DFT results

At the LAK + defect scattering theory level, interstitial H in ZrSi2 (Cmcm) (remark: not checked against measurements) shows an average residual resistivity per at.% over crystal directions, dilute limit of 4.85 μΩ cm per at.%.

At the r2SCAN+rVV10//rev-vdW-DF2 level, the reaction CH2C(CH)C(CH2)CH2* → CH2C(C)C(CH2)CH2* + H* on Al-terminated RuAl(100) (remark: not checked against measurements) shows a reaction energy with each species adsorbed separately of 0.62 eV.

At the HSE06 on r2SCAN geometries level, the coherent twin boundary on (111) in InAs (F-43m) (a rotation twin, under 2% compressive biaxial strain in the plane) (remark: not checked against measurements) shows a planar fault energy of 10.0 mJ/m².

At the HSE06 on r2SCAN geometries level, a Ga atom (bonded to 6 O at 1.93 to 2.24 Å) in non-crystalline Ga<sub>2</sub>O<sub>3</sub> (pristine structure from quench run 2) (remark: such values missed their lab check; a learned potential made the glass) shows a ⁷¹Ga quadrupolar coupling constant C_Q of -10.4 MHz.

According to GGA-PBEsol, Al on Hf's site in a stack of amorphous HfO<sub>2</sub> between TaN(001) electrodes with 4.8 more O per nm² (at interface 1, 2.7 Å away from the last atomic plane of the electrode, bonded to 1×N and 6×O, 8.0×10¹³ cm⁻²) (remark: one site in one model) has a Bader charge transfer from defect to electrode, in electrons gained by the electrode of -0.37 and a charge state of the Al atom by Bader charge partitioning of 2.52 e.

At the ωB97M-V//ωB97X-D3(BJ) level, the gas-phase ion-pair formation e⁻ + Ga(O)Me → GaO⁻ + CH3⁺ + e⁻ (remark: not checked against measurements) shows a reaction threshold energy from thermochemistry at 0 K of 10.10 eV.

According to harmonic transition-state theory on rev-vdW-DF2, the reaction Ti(CH3NCH2)(N(CH3)2)Cl2* → Ti(N(CH3)2)Cl2* + CH3NCH2* on Al-terminated Al3Ti(110) (remark: this method missed its lab check on barriers) has a log10 k<sub>f</sub>(200 °C) in s⁻¹ of 9.3, a log10 k<sub>f</sub>(300 °C) in s⁻¹ of 10.0, a log10 k<sub>f</sub>(400 °C) in s⁻¹ of 10.5 and a log10 of the reverse rate constant in s⁻¹ at 300 °C, per site at unit coverages of 10.4.

At the LAK on r2SCAN geometries level, an In atom (bonded to 5 O; 3.97 Å from the defect) at an O vacancy holding two H (charge 0; as two H on metals; the missing O was bonded to 2 In, 1 Ga and 1 Zn; nearest metals In at 2.1 Å, In at 2.1 Å, Ga at 2.3 Å, Zn at 2.8 Å and Ga at 3.3 Å) in a-InGaZnO (In:Ga:Zn = 3:1:2) (remark: such values missed their lab check, which had only other elements; a learned potential made the glass; includes a lasting rearrangement of the glass) shows a ¹¹⁵In NMR quadrupolar coupling parameter C_Q of -218 MHz.

At the r2SCAN-D4//ωB97X-D3(BJ) level, the gas-phase ion-pair formation e⁻ + B(O)Me → BMe⁺ + O⁻ + e⁻ (remark: not checked against measurements) shows a reaction threshold energy from thermochemistry at 0 K of 16.31 eV.

According to HSE06 hybrid DFT, a missing O atom (v<sub>O</sub>) in wurtzite ZnO (P6<sub>3</sub>mc, #186) (charge +1, spin 1/2, about C3v symmetry, nucleus: Zn with 4 O at 1.96 to 2.00 Å, 3.17 Å from the atom with the most spin, mean of 6 alike) (remark: this charge is never the stable one; the isotropic part lacks core polarization) has an isotropic hyperfine coupling constant of ⁶⁷Zn of 2.49 MHz and a ⁶⁷Zn dipolar hyperfine coupling T (A∥ = a<sub>iso</sub> + 2T) of 0.24 MHz.

According to r2SCAN+rVV10, the etch step (*CH2)(*O)2SiF + HCl(g) → (*O)2SiClF + *CH3 (HCl breaking the Si-C back bond; CH2 in place of one of the site's O neighbours) on α-cristobalite SiO<sub>2</sub>(101) with 4.9 single Si-OH groups per nm² (cell area 1.63 nm²) (remark: not checked against measurements) has a ΔE<sub>ads</sub> before reaction (negative if bound) of -0.48 eV and a product energy with respect to the separated reactants of 0.17 eV.

At the r2SCAN+rVV10 level, the reaction Ge2H6(g) → Ge2H5* + H* (dissociative adsorption) at the two atoms of one dimer (bare Si and bare Si) on otherwise chlorine-covered, 2×1-reconstructed (001) surface of silicon (simulation cell of area 2.36 nm²) (remark: its k-points omit Γ, so the gap may be too wide) shows a position of the slab's highest filled level on the vacuum scale prior to the reaction step of -6.07 eV and a vacuum-referenced LUMO level of the slab prior to the reaction of -4.90 eV.

According to transition-state theory on ωB97M-V//r2SCAN+rVV10, TiCl4 adsorbed on a-TiO<sub>2</sub> (4.1 OH/nm²) (surface cell area 1.46 nm², p = 10 Pa) (remark: not checked against measurements; one patch of a glass that a learned potential made; the adsorbed molecule has a nearly broken bond) has a log10(equilibrium coverage) of the molecularly adsorbed species at 250 °C, as a fraction of sites and with reactions neglected of -0.1.

At the optB88-vdW//rev-vdW-DF2 level, the reaction Al(CH3CH(CH2)CH3)3(g) + Ir(acac)(CO)2(g) → IrAl(s) + CH3C(O)CHCCH2(g) + 2 CH3C(CH2)CH3(g) + CH3CCH(g) + 3 CO(g) + 4 H2(g) (acac: acetylacetonate) (remark: this method missed its lab check, putting depositions too far uphill) shows a ΔE<sub>elec</sub> of reaction of 7.56 eV, a Gibbs reaction energy at 200 °C, all gases at 1 bar each of 0.01 eV, a Gibbs reaction energy at 300 °C, all gases at 1 bar each of -1.30 eV and a Gibbs reaction energy at 400 °C, all gases at 1 bar each of -2.62 eV.

According to transition-state theory on rev-vdW-DF2//r2SCAN+rVV10, RuO4 adsorbed on a full inhibitor layer of benzotriazole (bound by benzotriazole → C6H5N3*; 1.9 per nm²) on pristine Ru(0001) (surface cell area 1.57 nm², p = 10 Pa) (remark: not checked against measurements; with estimated vibrations) has a log10(equilibrium coverage) of the molecularly adsorbed species at 250 °C, as a fraction of sites and with reactions neglected of 0.0.

According to r2SCAN-D4/SMD//B3LYP-D4, the aqueous oxidation of the Si-Si bond of SiH(SiH3)2-SiH3 (a cluster model of silicon) by peracetic acid with HF (extra explicit H2O: 3, etchant: 1 M and preassociated, oxidation: single-step) (remark: this method missed its lab check; the change with temperature is unreliable) has a per-bond log10 TST rate (rate in s⁻¹) for 1 M preassociated etchant at T = 80 °C of -0.6.